Simulation summary

At the HSE06 hybrid DFT level, Sr2Cd4AlInSi2 [C2] (at 0.5 GPa) shows a theoretical bandgap of 0.00 eV.
According to HSE06 hybrid DFT, tetragonal copper scandium chloride (CuScCl4) [I-4] has an average electron effective mass of 2.21 m_e.
At the DFT (PBEsol) level, trigonal magnesium calcium fluoride (MgCa2F6) [P-31m] (-3% axial strain in the [0001] direction) shows an energy difference ΔE with respect to the unstrained lattice of 1.904 meV/atom and a uniaxial stress (+ tensile, − compressive) of -1.504 GPa.
At the DFT (PBEsol) level, rhombohedral ZnAlPSe [R3m] shows a bulk modulus B0 of 76 GPa.
At the GW (G₀W₀@HSE06) level, tetragonal ordered PbS0.4Se0.6 [I4/mmm] ((001)-plane biaxial strain: -1.5%) shows a theoretical minimum direct band gap of 0.695 eV.
According to HSE06 hybrid DFT, CsNCO [R3m] has an atomic volume of 27.6 A^3/atom.
At the r2SCAN+rVV10 level, hexagonal cobalt germanide (CoGe) [P6/mmm] shows an atomic volume of 13.4 A^3/atom.
At the HSE06 hybrid DFT level, monoclinic ordered Hf0.25Zr0.25Ti0.5Si [Pm] shows a mean density of states in a window of roughly ±0.2 eV centred on EF of 0.162 states/eV per atom.